Simulation summary

Crystal  Symmetry  Case  Theory  Remark  net spin magnetisation per cell [Bohr magnetons]  Maximum spin magnetic moment on a single atom [Bohr magnetons]
Cu₂AlBSe₄  I-4, #82  nickel dopant on a boron site, sublattice concentration 1/4  r²SCAN+rVV10  -  3  1.306
SrCuCrS₃  P2₁/m, #11  neutral strontium vacancy defect, 24-site supercell  PBEsol  doubtful: the moment doesn't fit the electron count, so bands are partly filled on this k-mesh  10.22  2.635
Tl₂AlF₅  Cmcm, #63  mercury dopant on a thallium site, sublattice concentration 1/8  r2SCAN  -  1  0.432
Sr2FeAs2O6  C2/m  neutral O vacancy (3-fold site), 33-atom cell  r2SCAN  -  12  3.500
Cu2ZnSnS4  I-4  C substituting for S, 1 in 16  r2SCAN  doubtful  0.148  0.062
stannite Cu₂ZnGeSe₄  -  chromium dopant on a germanium site, sublattice concentration 1/4  PBEsol  -  1.991  2.269
Pb3Zn3V2TeO14  P321  Sb substituting for Pb, 1 in 6  r²SCAN+rVV10  -  1  0.147
NiSe₂V₂O₁₀  P-1, #2  neutral selenium vacancy defect, 30-site supercell  r2SCAN  -  2.001  1.205
SrMn2F6  C2/m  Au substituting for Mn, 1 in 8  AM05  not the ground state  34  4.614
ordered CsBr₀.₆I₀.₄  C2/m, #12  neutral bromine vacancy defect (5-fold site), 30-site supercell  PBEsol  doubtful: the moment doesn't fit the electron count, so bands are partly filled on this k-mesh  0.750  0.023
chalcopyrite AgInS2  I-42d  Ti substituting for In, 1 in 10  SCAN+rVV10  -  0.961  0.742
Cd₅HgS₂Se₄  P3, #143  antimony dopant on a sulfur site (next to 3 Cd and 1 Hg), dopant: Sb, 16.7%  PBEsol+D3  doubtful: the moment doesn't fit the electron count, so bands are partly filled on this k-mesh  0.520  0.198
M-fergusonite LuNbO₄  -  sodium dopant on a niobium site, sublattice concentration 1/4  PBEsol  -  4  0.505
CsLaMnCl6  P312  Sb substituting for Mn, 1 in 6  PBEsol  -  26  4.440
Mn₇RuN₈  P4/mmm, #123  widely separated impurity pair  HSEsol  not the ground state  54  3.771
kesterite Cu2ZnGeS4  I-4  Co substituting for Ge, 1 in 5  vdW-DF2  -  0.998  1.372